DFT results

At the r²SCAN level, AuSn3 (space group I4/mmm) shows a nearest neighbours (Au–Sn) of 2.70 Å.
According to r²SCAN, La2IrPt3Al4 (space group P-4m2) has a nearest neighbours (Ir–Al) of 2.50 Å, a nearest neighbours (Pt–Al) of 2.50 Å and a nearest neighbours (La–Pt) of 3.28 Å.
At the r2SCAN+U+rVV10 level, Br6Tl3W (space group P21/c) shows a nearest neighbours (W–Br) of 2.62 Å and a nearest neighbours (Tl–Br) of 3.21 Å.
According to r2SCAN+rVV10, BiInS2 (space group R-3m) has a nearest neighbours (Bi–S) of 2.86 Å and a nearest neighbours (In–S) of 3.05 Å.
At the r²SCAN level, GaMg3Sn2 (space group Cmmm) shows a nearest neighbours (Mg–Ga) of 3.03 Å and a nearest neighbours (Mg–Sn) of 3.03 Å.
At the r²SCAN level, Ga3Ge2La3Pd (space group P-62m) shows a nearest neighbours (Pd–Ga) of 2.75 Å, a nearest neighbours (Ga–Ge) of 2.93 Å and a nearest neighbours (La–Pd) of 2.99 Å.
According to r²SCAN, Al5GaPd6 (space group Immm) has a nearest neighbours (Pd–Al) of 2.62 Å and a nearest neighbours (Pd–Ga) of 2.65 Å.
At the r²SCAN level, Ag5In (space group R32) shows a nearest neighbours (Ag–Ag) of 2.93 Å and a nearest neighbours (Ag–In) of 2.93 Å.
According to r2SCAN+rVV10, CsKReS4 (space group P21/m) has a nearest neighbours (Re–S) of 2.17 Å, a nearest neighbours (K–S) of 3.16 Å and a nearest neighbours (Cs–S) of 3.51 Å.
According to r2SCAN+rVV10, fcc Ar (space group Fm-3m) has a nearest neighbours (Ar–Ar) of 3.67 Å.
According to r2SCAN+rVV10, Ba2Na3PaTe6 (space group C2/m) has a nearest neighbours (Pa–Te) of 3.01 Å, a nearest neighbours (Na–Te) of 3.18 Å and a nearest neighbours (Ba–Te) of 3.41 Å.
At the r²SCAN level, Pd6As (space group P4/mmm) shows a nearest neighbours (Pd–As) of 2.47 Å and a nearest neighbours (Pd–Pd) of 2.80 Å.
According to r²SCAN, In2O6PbRb2 (space group C2/m) has a nearest neighbours (Pb–O) of 2.20 Å, a nearest neighbours (In–O) of 2.21 Å and a nearest neighbours (Rb–O) of 2.88 Å.
According to r²SCAN, Co2Sn2Ti (space group Pmmn) has a nearest neighbours (Co–Sn) of 2.54 Å and a nearest neighbours (Ti–Co) of 2.55 Å.
At the r²SCAN level, LaSc (space group P4/mmm) shows a nearest neighbours (La–Sc) of 3.43 Å.
According to r2SCAN+rVV10, CaScTe2 (space group R-3m) has a nearest neighbours (Sc–Te) of 2.97 Å and a nearest neighbours (Ca–Te) of 3.11 Å.
According to r²SCAN, Al2HfZr2 (space group P4/mbm) has a nearest neighbours (Al–Al) of 2.61 Å, a nearest neighbours (Zr–Al) of 2.79 Å and a nearest neighbours (Hf–Al) of 3.03 Å.
At the r2SCAN+U level, Ag2CuF6H (space group Pmn21) shows a nearest neighbours (H–F) of 1.00 Å, a nearest neighbours (Cu–F) of 1.87 Å and a nearest neighbours (Ag–F) of 2.21 Å.
According to r2SCAN+rVV10, Cl6PtS2 (space group P-1) has a nearest neighbours (S–Cl) of 2.03 Å, a nearest neighbours (Pt–S) of 2.26 Å and a nearest neighbours (Pt–Cl) of 2.31 Å.
According to r²SCAN, Al8Fe4Y (space group I4/mmm) has a nearest neighbours (Fe–Fe) of 2.50 Å, a nearest neighbours (Fe–Al) of 2.52 Å and a nearest neighbours (Y–Al) of 2.98 Å.
According to r²SCAN, AgMo2O8Rh (space group P-3m1) has a nearest neighbours (Mo–O) of 1.72 Å, a nearest neighbours (Rh–O) of 1.99 Å and a nearest neighbours (Ag–O) of 2.54 Å.
At the r²SCAN level, La3Zn4Zr (space group P4/mmm) shows a nearest neighbours (Zn–Zn) of 2.81 Å, a nearest neighbours (Zr–Zn) of 2.91 Å and a nearest neighbours (La–Zn) of 3.22 Å.
At the r2SCAN+rVV10 level, Rb2SSe2V (space group C2/m) shows a nearest neighbours (V–S) of 2.23 Å, a nearest neighbours (V–Se) of 2.27 Å and a nearest neighbours (Rb–Se) of 3.37 Å.
At the r²SCAN level, Ca4Ni3Zn (space group Pmm2) shows a nearest neighbours (Ni–Ni) of 2.26 Å, a nearest neighbours (Ni–Zn) of 2.35 Å, a nearest neighbours (Ca–Ni) of 2.84 Å and a nearest neighbours (Ca–Zn) of 3.05 Å.
According to r²SCAN, As2FeRuV2 (space group Pm) has a nearest neighbours (V–Fe) of 2.33 Å, a nearest neighbours (Fe–As) of 2.35 Å and a nearest neighbours (V–Ru) of 2.44 Å.
At the r²SCAN level, glaserite-type BaMgNa2O8P2 (space group P-3m1) shows a nearest neighbours (P–O) of 1.53 Å, a nearest neighbours (Mg–O) of 2.06 Å, a nearest neighbours (Na–O) of 2.38 Å and a nearest neighbours (Ba–O) of 2.76 Å.
According to r²SCAN, FeIn4Rh5 (space group P4/mmm) has a nearest neighbours (Fe–Rh) of 2.61 Å and a nearest neighbours (Rh–In) of 2.76 Å.
At the r²SCAN level, AsSc2Se (space group P4/mmm) shows a nearest neighbours (Sc–As) of 2.73 Å and a nearest neighbours (Sc–Se) of 2.73 Å.
According to r²SCAN, La3NbN4 (space group Pmn21) has a nearest neighbours (Nb–N) of 1.93 Å and a nearest neighbours (La–N) of 2.39 Å.
According to r2SCAN+U, KCrF3 (space group P4/mmm) has a nearest neighbours (Cr–F) of 1.99 Å and a nearest neighbours (K–F) of 2.82 Å.
According to r²SCAN, Pr2GaSbO7 (space group Imma) has a nearest neighbours (Sb–O) of 1.99 Å, a nearest neighbours (Ga–O) of 2.01 Å and a nearest neighbours (Pr–O) of 2.26 Å.
At the r²SCAN level, K3Zn(NO3)Cl4 (space group Pnma) shows a nearest neighbours (N–O) of 1.25 Å, a nearest neighbours (Zn–Cl) of 2.26 Å and a nearest neighbours (K–O) of 2.71 Å.